[DFT-r2SCAN] V3N (space group P6322), using the W3N cell parameters: average nearest-neighbor distance = 2.021 Å, V-site bond length averaged over the 2 nearest neighbours = 2.021 Å
[DFT-r2SCAN] wurtzite ZnSe (space group P63mc), [11-20] axis strained by +1%, remaining dimensions unchanged: average nearest-neighbor distance = 2.459 Å, min. Zn–1NN distance = 2.459 Å, maximum first-shell Zn–neighbour separation r_max = 2.463 Å
[DFT-HSE06] NaGaGe (space group P63/mmc), using the NaGaSi cell parameters: average nearest-neighbor distance = 2.696 Å, Ge-site bond length averaged over the 3 nearest neighbours = 2.374 Å
[DFT-r2SCAN] InGeSb (space group P213), on the lattice of AuGeSb: average nearest-neighbor distance = 2.583 Å, In-site bond length averaged over the 6 nearest neighbours = 2.703 Å
[DFT-r2SCAN] CsH2SI (space group Pmma), on the lattice of RbH2SI: average nearest-neighbor distance = 2.067 Å, Cs-site bond length averaged over the 10 nearest neighbours = 3.774 Å
[r2SCAN+D3(BJ)] As4S5 (space group P21), using the P4S5 cell parameters: average nearest-neighbor distance = 2.244 Å, mean first-shell distance at the As site = 2.362 Å
[r2SCAN+rVV10] TiSn2Se6 (space group C2/m), on the lattice of ZrSn2Se6: average nearest-neighbor distance = 2.653 Å, Ti-site bond length averaged over the 6 nearest neighbours = 2.613 Å
[r2SCAN+D3(BJ)] VTi2Se6 (space group R-3), using the SnTi2Se6 cell parameters: average nearest-neighbor distance = 2.567 Å, V-site bond length averaged over the 6 nearest neighbours = 2.565 Å
[r2SCAN+D3(BJ)] Sc2SnS4 (space group R-3m), using the Sc2GeS4 cell parameters: average nearest-neighbor distance = 2.468 Å, Sn-site bond length averaged over the 6 nearest neighbours = 2.539 Å
[DFT-r2SCAN] AgIn2 (space group Fm-3m), on the lattice of CuIn2: average nearest-neighbor distance = 2.728 Å, Ag-site bond length averaged over the 8 nearest neighbours = 2.728 Å
[DFT-r2SCAN] MgZn3O4 (space group P3m1), [0001] axis strained by +2.25%, remaining dimensions unchanged: average nearest-neighbor distance = 1.987 Å, min. Mg–1NN distance = 1.974 Å, maximum first-shell Mg–neighbour separation r_max = 1.997 Å
[DFT-r2SCAN] Ta2CrCo (space group Fm-3m), using the Ta2CrRu cell parameters: average nearest-neighbor distance = 2.701 Å, Co-site bond length averaged over the 8 nearest neighbours = 2.701 Å